DFT results

Calculations on La2NiIr [P21/m] with r2SCAN yield a resistivity times mean free path along worst axis of 24.1 ×10⁻¹⁶ Ω m².

With r2SCAN, we obtain for the La-Pd-Pt compound La8Pd5Pt [I-4, #82] a resistivity times mean free path along worst axis of 34.0 ×10⁻¹⁶ Ω m².

Calculations on La2GaSb (lanthanum gallium antimonide) [Cmcm, #63] with r2SCAN+rVV10 yield a resistivity times mean free path along worst axis of 280 ×10⁻¹⁶ Ω m².

Calculations on Mn3CrSe6 (manganese chromium selenide) [R-3, #148] with r2SCAN yield a resistivity times mean free path along worst axis of 51.1 ×10⁻¹⁶ Ω m² and a spin polarisation of current of 100 %.

Calculations on the Sr-Pd-Sn compound Sr2Pd4Sn3 [Cmce, #64] with r2SCAN yield a resistivity times mean free path along worst axis of 20.9 ×10⁻¹⁶ Ω m².

Calculations on the Sm-Mg-Ga compound SmMgGa [P-62m, #189] with r2SCAN yield a resistivity times mean free path along worst axis of 198 ×10⁻¹⁶ Ω m².

With r2SCAN, we obtain for V8C2N [C2/m] a resistivity times mean free path along worst axis of 17.5 ×10⁻¹⁶ Ω m².

Calculations on UNiAl [P-62m] with r2SCAN yield a resistivity times mean free path along worst axis of 66.3 ×10⁻¹⁶ Ω m².

Calculations on Cr2Se3 [P-1] with r2SCAN yield a resistivity times mean free path along worst axis of 950 ×10⁻¹⁶ Ω m² and a spin polarisation of current of 100 %.

Calculations on Y2BiS (yttrium bismuth sulfide) [R-3m, #166] with r2SCAN+rVV10 yield a resistivity times mean free path along worst axis of 28.8 ×10⁻¹⁶ Ω m².

Calculations on AgAuSe2 [C2/m] with r2SCAN yield a resistivity times mean free path along worst axis of 171 ×10⁻¹⁶ Ω m².

With r2SCAN, we obtain for the Ni-Rh-Ga-Al compound NiRhGaAl [Pmmm, #47] a resistivity times mean free path along worst axis of 14.8 ×10⁻¹⁶ Ω m².

With r2SCAN, we obtain for SrAu4In4 [P42/nmc] a resistivity times mean free path along worst axis of 23.1 ×10⁻¹⁶ Ω m².

With r2SCAN, we obtain for the Rh-Ga compound RhGa3 [P4_2/mnm, #136] a resistivity times mean free path along worst axis of 79.5 ×10⁻¹⁶ Ω m².

Calculations on HfOsGe (hafnium osmium germanide) [P-62m, #189] with r2SCAN yield a resistivity times mean free path along worst axis of 39.8 ×10⁻¹⁶ Ω m².

With r2SCAN, we obtain for RuNb3S6 (ruthenium niobium sulfide) [P6_322, #182] a resistivity times mean free path along worst axis of 192 ×10⁻¹⁶ Ω m².

With r2SCAN, we obtain for the Sc-Zr-Au compound Sc5ZrAu4 [P4/mmm, #123] a resistivity times mean free path along worst axis of 30.0 ×10⁻¹⁶ Ω m².

With r2SCAN, we obtain for Sc2HfP3 (scandium hafnium phosphide) [C2/m, #12] a resistivity times mean free path along worst axis of 21.9 ×10⁻¹⁶ Ω m².

Calculations on Pd2CaSbH [Cmcm, #63] with r2SCAN yield a resistivity times mean free path along worst axis of 35.6 ×10⁻¹⁶ Ω m².

With r2SCAN, we obtain for the Mg-Ga-Bi compound Mg2GaBi [P4/mmm, #123] a resistivity times mean free path along worst axis of 11.6 ×10⁻¹⁶ Ω m².

Calculations on the Sc-Ga-Al compound Sc2GaAl3 [Pmm2, #25] with r2SCAN yield a resistivity times mean free path along worst axis of 24.5 ×10⁻¹⁶ Ω m².

With r2SCAN, we obtain for RhV2S4 [C2/m] a resistivity times mean free path along worst axis of 49.1 ×10⁻¹⁶ Ω m².

Calculations on ScHfB4 (scandium hafnium boride) [P6/mmm, #191] with r2SCAN yield a resistivity times mean free path along worst axis of 12.8 ×10⁻¹⁶ Ω m².

Calculations on the Mg-Pd-Zn compound Mg2Pd3Zn6 [P-1, #2] with r2SCAN yield a resistivity times mean free path along worst axis of 17.6 ×10⁻¹⁶ Ω m².

Calculations on Ca2Rh4PdAs3 (calcium rhodium palladium arsenide) [P-4m2, #115] with r2SCAN yield a resistivity times mean free path along worst axis of 28.6 ×10⁻¹⁶ Ω m².

With r2SCAN+rVV10, we obtain for Au2P2S6 [C2/m] a resistivity times mean free path along worst axis of 660 ×10⁻¹⁶ Ω m².

Calculations on Pt4SnGe (platinum tin germanide) [C2/c, #15] with r2SCAN yield a resistivity times mean free path along worst axis of 22.6 ×10⁻¹⁶ Ω m².

With r2SCAN, we obtain for the La-Cu-Ga compound LaCu2Ga2 [P4/nmm, #129] a resistivity times mean free path along worst axis of 17.0 ×10⁻¹⁶ Ω m².

Calculations on the Ta-V-Fe compound TaV4Fe5 [P4/mmm, #123] with r2SCAN yield a resistivity times mean free path along worst axis of 14.7 ×10⁻¹⁶ Ω m² and a spin polarisation of current of 53 %.

With r2SCAN, we obtain for the V-Co-Pt compound VCo3Pt12 [P4/mmm, #123] a resistivity times mean free path along worst axis of 13.6 ×10⁻¹⁶ Ω m² and a spin polarisation of current of -8 %.

Calculations on the Nb-Co-Al compound NbCoAl2 [P4/mmm, #123] with r2SCAN yield a resistivity times mean free path along worst axis of 36.3 ×10⁻¹⁶ Ω m².

With r2SCAN, we obtain for Ca2CuZn3Al4 [P-4m2] a resistivity times mean free path along worst axis of 14.1 ×10⁻¹⁶ Ω m².